r²SCAN with a full core hole gives an O atom (neighbours Ga at 1.81 Å (which has 4 O), Zn at 1.92 Å (4 O), In at 2.07 Å (5 O)) in amorphous In-Ga-Zn oxide (In:Ga:Zn = 3:2:1) (defect-free, quenched sample 2, 1 eV broadening, energy scale calibrated to ZnO's measured peak) (remark: such values missed their lab check; a learned potential made the glass) an onset of the O K-edge absorption (where the cross-section reaches 0.25 Mb) of 532.16 eV, a centroid of the O K-edge absorption (over 528 to 548 eV) of 538.90 eV, a peak energy of the O K-edge absorption (1st of 3 peaks) of 534.9 eV, a peak energy of the O K-edge absorption (2nd of 3 peaks) of 537.8 eV and a peak energy of the O K-edge absorption (3rd of 3 peaks) of 546.7 eV.
DFT (PBEsol) predicts that the band of the Si-O stretch of OH bonded to Si (mixed with the motion of the slab's own bonds; 2 modes per cell) at the reacting site after the step O-MoCl4* + SiH4 → O-MoHCl3* + SiH3Cl (earlier: MoCl5 binds at O-H and loses Cl as HCl) on SiO2(101) (α-cristobalite, 4.9 single silanols/nm²) (simulation cell of 1.6 nm²) (remark: such values missed their lab check in r2SCAN+rVV10; the product may have lower forms) has a harmonic wavenumber (intensity-weighted mean) of 937 cm-1.
DD-r²SCAN predicts that a molybdenum atom occupying a zirconium lattice site in monoclinic ZrO2 (lowest-energy configuration for each charge state) (remark: the supercell may bias an open shell's anisotropy; not checked against measurements) has a slope of the formation energy with tensile biaxial strain in the (001) plane (charge 0) of 51 meV/% and a slope of the formation energy with tensile strain under uniaxial stress along [100] (charge 0) of 9 meV/%.
PBEsol ΔSCF on r²SCAN+rVV10 geometries gives a Cl atom (in Cl4Ta; bonded to Ta, and to 2 Ta of the surface; one of 2 alike) of the adsorbed product of the step TaCl5 → TaCl4* + Cl* on clean Ta(110) (surface concentration Γ = 0.81 nm⁻²) (remark: its lab check passed, but had no case like this; the product may have lower forms) a core-level Cl 2p3/2 binding energy (from the Fermi level, calibrated to one measured line) of 199.73 eV.
HSE06 ΔSCF on r²SCAN+rVV10 geometries predicts that a surface Al atom (bonded to F and 3 N; 1.7 Å below the adsorbate-free surface's top heavy atom; one of 2 alike) beside intact adsorbed SiCl4 on AlN(0001), with three F for every four top Al atoms (coverage 1.00 per nm²) (remark: its lab check passed, but had no case like this; the slab has an unscreened polarization field; the slab's own field lowers the top's lines by roughly 0.55 eV against the substrate's; its calibration, in a metal, may not carry over; at best metastable, as a reacted form is lower; a bond of the surface opens) has a core-level Al 2p3/2 binding energy (from the vacuum level of the adsorbate-free surface, calibrated to one measured line) of 79.58 eV.
HSE06 hybrid DFT gives a single Si vacancy in the near-interface region of HfO2 on (001)-oriented Si (3.0 Å into the Si from interface 2, the lower (001) face of Si against HfO2, at a site bonded to 4 Si) (remark: one site in one model) a net spin moment (charge state +1) of 1 μB, a shortest distance across the vacancy, Si-Si (charge state +1) of 2.59 Å and a largest Hirshfeld spin of one atom, on Si (charge state +1) of 0.48 μB.
DFT (PBEsol) predicts that grain-boundary diffusion of Pd along the (10-11)[1-210] symmetric tilt boundary of hcp Ru (remark: the same calculation in r2SCAN missed its lab check) has an activation energy including any defect formation (along [1-210]) of 3.94 eV, an activation energy including any defect formation (along [10-1-2]) of 4.59 eV, an activation energy in the easiest direction minus the bulk's of -1.35 eV and an activation energy in the easiest direction minus the bulk's, plus the segregation energy of -1.47 eV.
HISS gives oxygen vacancy near the interface of silicon (001) with Si2N2O (1.9 Å from interface 1 in a-Si2N2O, coordinated by 2 Si) (remark: one site in one model; one charge is only metastable; the same calculation in HSE06 missed its lab check) a transition level above valence band of Si (+2/0) of -0.62 eV and a transition level above valence band of Si (+1/0) of -1.91 eV.
rev-vdW-DF2 predicts that the band of the Si-H stretch of SiH2 bonded to three Ir (the higher in wavenumber of 2 such; one mode per cell) at the reacting site before the step SiH3* → SiH2* + H* (earlier: SiH4 dissociates at its bond to H) on bare Ir(111) (1.0 nm² cell) (remark: one H had left the Si atom beforehand, which the equation doesn't show) has a mean length of the stretching bonds of 1.500 Å.
a mean-field microkinetic model on r²SCAN+rVV10//rev-vdW-DF2 (worse than guessing on published processes) predicts that Rh-on-Rh(100) thermal ALD (precursor: Rh(acac)(CO)2, first co-reactant: O3, second co-reactant: H2) (doses: 10 Pa for 2 s then 100 Pa for 10 s then 100 Pa for 10 s, with 5 s purges, acac: acetylacetonate) (remark: this model missed its lab check; the model has no sink for the precursor's carbon, so any that stays limits growth; saturation is unsure, as dense layers rebuild the surface) has a lowest temperature of the ALD window (scanned from 50 to 400 °C) of 75 °C.
ωB97M-V/SMD//B3LYP-D4 predicts that the aqueous oxidation of the Si-B bond of Si(OH)3-BH3⁻ (a cluster model of boron-doped silicon) by HO2⁻ (3 further explicit waters, etchant at 1 mol/L, an alternative to the lowest path found, multistep oxidation) (remark: this method missed its lab check; continuum solvation is poor at so high a charge) has a Gibbs energy barrier at 25 °C (largest rise from the reactants or any minimum reached first) of 94.3 kJ/mol.
HSE06 hybrid DFT gives platinum at an interstitial site in corundum-type Ga2O3 (Δμ_i = 0 for all elements, relative to the elemental phases) (remark: a lower state may be missing; a hybrid suits this metal reservoir poorly; not checked against measurements) a formation energy with Fermi level at valence band top (charge +2) of 0.90 eV and a formation energy with Fermi level at valence band top (charge 0) of 7.70 eV.
HISS gives S on Si's site next to S on Si's site in diamond cubic Si [Fd-3m] (net spin 1 μB at charge +1 and 0 μB at charge 0) (remark: depends on the cell's size) a mass-weighted displacement ΔQ between the charge states (+1/0) of 0.37 amu^½ Å and a largest displacement of an atom between the charge states (+1/0) of 0.02 Å.
RPBE predicts that Fe-site Ta impurity at the edge dislocation (b = 1/2⟨111⟩) in Fe [Im-3m, cubic] (1/2⟨111⟩(110) slip system, dislocation line along ⟨112⟩, one defect every 7.0 Å along the dislocation) (remark: functionals differ widely in iron) has a Hirshfeld moment of Ta (at the core) of 0.69 μB.
r²SCAN with half a core hole gives an O atom (neighbours Ga at 1.84 Å (which has 4 O), In at 2.19 Å (5 O), In at 2.44 Å (5 O), In at 2.44 Å (6 O); 2.33 Å from the defect) at an O vacancy (charge 0; the missing O was bonded to 2 In and 2 Ga; nearest metals Ga at 1.6 Å, In at 2.1 Å, Ga at 2.2 Å, In at 2.4 Å and Ga at 3.4 Å) in non-crystalline In-Ga oxide of metal composition In:Ga = 2:1 (1 eV line broadening, absolute energy scale set by the measured peak of ZnO) (remark: not checked against measurements; a learned potential made the glass; the structure isn't a minimum in HSE06) a peak cross-section of the O K-edge absorption (1st of 3 peaks) of 1.00 Mb, a peak cross-section of the O K-edge absorption (2nd of 3 peaks) of 1.03 Mb and a peak cross-section of the O K-edge absorption (3rd of 3 peaks) of 0.46 Mb.
PBEsol on r²SCAN+rVV10 geometries predicts that a substrate-free film of 4 cation layers cut parallel to (110) from crystalline GeO2 of the α-PbO2 structure type (Pbcn) (hkl in the 4.3 × 5.3 × 4.8 Å cell setting, 3 H2O/33 Å² adsorbed on each face) (remark: the same calculation in r2SCAN+rVV10 missed its lab check) has a surface energy (mean of both faces, relative to the crystal and free H2O at 0 K) of -0.79 J/m² and an energy change from the bare film (per H2O taken up, negative if favorable) of -1.415 eV.
ωB97X-D3(BJ) predicts that the transition state for the gas-phase abstraction reaction Ti(CH3)Cl3 + O → Ti(CH2)Cl3 + OH (along the triplet reaction coordinate) has a magnitude of the imaginary frequency of 1686 cm-1, a total Hirshfeld charge on the first reactant's atoms of 0.10 e and a net spin population on the first reactant's atoms of 0.54.
rev-vdW-DF2 predicts that the band of the symmetric C-H stretch of CH3 bonded to Ga (one mode per cell) at the reacting site before the step AlMe2* → AlMe* + Me* (earlier: AlMe3 monomer dissociates at its bond to Me) on bare a-InGaZnO4 (simulation cell of 1.2 nm²) (remark: one small patch, and a learned potential made the glass) has a mean length of the stretching bonds of 1.100 Å.
r²SCAN+rVV10 predicts that the band of the antisymmetric Si-N stretch of NH2 bonded to two Si (mixed with the bend of NH bonded to two Si; 2 modes per cell) at the reacting site after the step N-MoF5* + NH3 → N-MoF4(NH2)* + HF (earlier: MoF6 binds at N-H and loses F as HF; one surface proton had also moved) on β-Si3N4(0001) with 6.0 NH2 and 6.0 NH per nm² (1.5 nm² cell) (remark: such values missed their lab check in r2SCAN+rVV10; the product may have lower forms; less sure, as it couples to atoms that were held) has a harmonic wavenumber (intensity-weighted mean) of 735 cm-1 and a harmonic wavenumber with D in place of H of 629 cm-1.
rev-vdW-DF2 predicts that solid Cr(C2HF2N)(CO)5 (C2HF2N has SMILES [C-]#[N+]C(F)F) (molecular crystal, space group P-1, 2 formula units per primitive cell) (remark: this method missed its lab check on differences between like compounds; this functional's sublimation energies depend on the pseudopotentials) has a static sublimation energy (no vibrations) of 88.5 kJ/mol, a sublimation enthalpy at 298 K of 82.6 kJ/mol, an energy to separate the crystal into unrelaxed molecules of 89.9 kJ/mol and an energy change of a free molecule on relaxing from its shape in the crystal of -1.4 kJ/mol.
BEEF-vdW on rev-vdW-DF2 geometries predicts that an ordered monolayer of the phosphonic acid C6H7O3P (R-PO(OH)2 → RPO3* + H2, R = phenyl) on bare Ni(111) (4.81 molecules per nm², 2 per cell) (remark: not checked against measurements; uncertain by about 0.2 μB) has a change in the ferromagnetic slab's spin moment on coating of 0.7 μB per molecule.
HISS predicts that a-La2O3/a-HfO2 interface with a nearby oxygen vacancy (3.2 Å from interface 2 in a-HfO2, coordinated by 3 Hf) (remark: one site in one model; the glass itself may hold the carrier; the same calculation in HSE06 missed its lab check) has a transition level above valence band of amorphous La2O3 (0/-1) of 4.58 eV and a transition level above valence band of amorphous La2O3 (-1/-2) of 4.91 eV.
r²SCAN ΔSCF on HSE06 geometries predicts that an O atom (bonded to 2 Al at 1.79 to 1.83 Å and 1 Zn at 2.11 Å; 4.1 Å from the defect's centre; 0.6 Å into the amorphous Al2O3 from the interface) at an O vacancy with 2 N in place of 2 O beside it (charge +2; 1.2 Å into the amorphous Al2O3 from the interface) in a stack of amorphous Al2O3 on amorphous InGaZn4O7 (remark: atoms' shifts narrowly missed their lab check; one small model of the interface; includes a wider rearrangement of the stack) has a core-level O 1s binding-energy shift (relative to the mean line inside the amorphous Al2O3 without the defect) of 0.53 eV.
r2SCAN meta-GGA gives an In atom (bonded to 5 O and 1 H; to 6 O without the defect; 1.81 Å from the defect) at an O vacancy holding one H (charge -1; as H on metal; the missing O was bonded to 2 In and 2 Zn; nearest metals Zn at 2.0 Å, In at 2.0 Å, Zn at 2.2 Å, In at 2.4 Å and Zn at 3.1 Å) in amorphous multicomponent oxide with In, Ga and Zn cations in a mole ratio of 5:1:6 (remark: not checked against measurements; a learned potential made the glass; it may ionize in a larger cell; metals trap two of the electrons, and in HSE06 such forms are almost never as stable as charge +1; without the cell's charged background, about 0.2 eV higher per unit of positive charge; with the core hole its sign may differ) an initial-state In 1s binding-energy shift (relative to its element's mean in the defect-free film) of 0.42 eV and an initial-state In 1s binding-energy shift (relative to the same atom without the defect) of 0.52 eV.